DFT results

Q: What does DFT (PBE) give for orthorhombic Hf2 N4 Ru1 Ti1 (Pmmm, #47)?
A: The volume is 10.8 Å³/atom.

Q: What does PET-OMat-S (machine-learned potential) give for rhombohedral Fe<sub>2</sub>CoNi (R3m, no. 160)?
A: The volume is 11.3 Å³/atom.